Simulation summary

crystal	space group	functional	calculated bandgap [eV]
C₅H₁₂ClNO	No. 14	HSE	7.38
La₅NiGe₂	No. 55	r²SCAN	0.00
AgAu₂InTe₄	No. 121	HSE	0.00
La₇VO₇Se₅	No. 63	HSE	2.18
PdZr₆N₄	No. 63	HSE	0.00
NaGeH	P21/m	HSE	0.56
Rb3NaTh3S8	R-3m	r2SCAN+rVV10	2.60
SnCN2	P63/mmc	r²SCAN	0.00